Computed values

r2SCAN+rVV10 predicts that Cd on the Zn site at the 180° domain boundary on the (21-30) plane in wurtzite ZnO (IDB* wall with one kink per 2.5 unit cells, moving by kink propagation, q = 0, wall area per defect 89 Å²) has a minimum Cd bond length at the lowest-energy domain-wall site of 2.13 angstrom, a Bader atomic charge of Cd in the minimum-energy configuration at the domain wall of 1.22 e, a shortest Cd bond length in the preferred domain of 2.16 angstrom and an AIM charge of Cd (Bader partitioning) in the domain of lowest energy of 1.21 e.